Computed values

Within DFT-PBEsol, ordered Cd0.25Hg0.75Se [No. 160] is found to have an elastic tensor component C44 of 12.55 GPa, a νH of 0.372, a longitudinal sound speed in the polycrystalline material of 3.093 km s⁻¹, a polycrystalline shear wave velocity of 1.397 km s⁻¹ and a Debye temperature from elastic constants of 153.0 K.